Crystal  Symmetry  Functional  Remark  Energy of mixing from CuGaS2 and CuAlS2 in the I-42d structure [meV/atom]
ordered CuAl0.5Ga0.5S2  No. 82  PBE+D3  doubtful: it includes the strain energy of another functional's geometry  -8.939